First-principles data

amorphous InGaZnO4, In atom (bonded to 5 O; 2.64 Å from the defect) at an O vacancy holding two H (charge 0; as one H on metal and a hydroxyl; the missing O was bonded to 3 In; nearest metals In at 2.0 Å, In at 2.2 Å, In at 2.3 Å, Zn at 3.0 Å and In at 3.2 Å) / r2SCAN meta-GGA (remark: not checked against measurements; a learned potential made the glass; includes a lasting rearrangement of the glass; with the core hole its sign may differ) / initial-state chemical shift of the In 1s binding energy from its mean in the defect-free film 0.12 eV / initial-state In 1s core-level binding energy shift relative to the same atom in the defect-free structure 0.29 eV
amorphous In-Ga-Zn oxide (In:Ga:Zn = 1:4:1), In atom (bonded to 5 O; 2.59 Å from the defect) at interstitial H (charge +1; as a hydroxyl; nearest metals Ga at 2.4 Å, Ga at 2.6 Å, In at 2.6 Å, Zn at 2.8 Å and In at 3.3 Å) / r2SCAN meta-GGA (remark: not checked against measurements; a learned potential made the glass; includes a lasting rearrangement of the glass; without the cell's charged background, about 0.2 eV higher per unit of positive charge; with the core hole its sign may differ) / initial-state chemical shift of the In 1s binding energy from its mean in the defect-free film 0.48 eV / initial-state In 1s core-level binding energy shift relative to the same atom in the defect-free structure 0.30 eV
amorphous In-Zn-O with In:Zn = 5:1, In atom (bonded to 6 O; 3.72 Å from the defect) at interstitial H (charge -1; as H on metal; nearest metals In at 1.7 Å, In at 1.8 Å, In at 2.7 Å, Zn at 3.4 Å and Zn at 3.6 Å) / r2SCAN meta-GGA (remark: not checked against measurements; a learned potential made the glass; usually not the lowest form at this charge; without the cell's charged background, about 0.2 eV higher per unit of positive charge; with the core hole its sign may differ) / initial-state chemical shift of the In 1s binding energy from its mean in the defect-free film -0.27 eV / initial-state In 1s core-level binding energy shift relative to the same atom in the defect-free structure -0.22 eV
amorphous In-Ga-O with In:Ga = 1:2, In atom (neighbours O at 2.07, 2.09, 2.15, 2.20 and 2.23 Å; nearest metal Ga at 3.18 Å), no defects, quench #4 / r2SCAN meta-GGA (remark: not checked against measurements; a learned potential made the glass) / initial-state chemical shift of the In 1s binding energy from its mean in the defect-free film 0.05 eV
amorphous In-Ga-O with In:Ga = 2:1, In atom (bonded to 5 O; 3.89 Å from the defect) at an O vacancy holding one H (charge +1; as H on metal; the missing O was bonded to 1 In and 2 Ga; nearest metals In at 1.6 Å, Ga at 1.9 Å, Ga at 3.2 Å, In at 3.2 Å and Ga at 3.3 Å) / r2SCAN meta-GGA (remark: not checked against measurements; a learned potential made the glass; includes a lasting rearrangement of the glass; without the cell's charged background, about 0.2 eV higher per unit of positive charge; with the core hole its sign may differ) / initial-state chemical shift of the In 1s binding energy from its mean in the defect-free film -0.22 eV / initial-state In 1s core-level binding energy shift relative to the same atom in the defect-free structure -0.16 eV
amorphous In-Ga-O with In:Ga = 3:1, In atom (bonded to 6 O; 3.39 Å from the defect) at an O vacancy holding two H (charge 0; as two H on metals; the missing O was bonded to 3 In and 1 Ga; nearest metals Ga at 2.1 Å, In at 2.2 Å, In at 2.2 Å, In at 2.3 Å and In at 3.6 Å) / r2SCAN meta-GGA (remark: not checked against measurements; a learned potential made the glass; with the core hole its sign may differ) / initial-state chemical shift of the In 1s binding energy from its mean in the defect-free film -0.03 eV / initial-state In 1s core-level binding energy shift relative to the same atom in the defect-free structure 0.04 eV
amorphous In-Ga-Zn oxide (In:Ga:Zn = 2:1:2), In atom (bonded to 5 O; 2.73 Å from the defect) at interstitial H (charge +1; as a hydroxyl; nearest metals In at 2.5 Å, In at 2.5 Å, In at 2.7 Å, Zn at 3.0 Å and In at 3.3 Å) / r2SCAN meta-GGA (remark: not checked against measurements; a learned potential made the glass; without the cell's charged background, about 0.2 eV higher per unit of positive charge; with the core hole its sign may differ) / initial-state chemical shift of the In 1s binding energy from its mean in the defect-free film -0.08 eV / initial-state In 1s core-level binding energy shift relative to the same atom in the defect-free structure 0.16 eV
a-InGaZnO (In:Ga:Zn = 10:1:1), In atom (bonded to 6 O; 3.84 Å from the defect) at an O vacancy holding one H (charge +1; as H on metal; the missing O was bonded to 3 In and 1 Zn; nearest metals In at 2.2 Å, In at 2.3 Å, Zn at 2.7 Å, In at 2.7 Å and Zn at 3.6 Å) / r2SCAN meta-GGA (remark: not checked against measurements; a learned potential made the glass; without the cell's charged background, about 0.2 eV higher per unit of positive charge; with the core hole its sign may differ) / initial-state chemical shift of the In 1s binding energy from its mean in the defect-free film 0.30 eV / initial-state In 1s core-level binding energy shift relative to the same atom in the defect-free structure 0.11 eV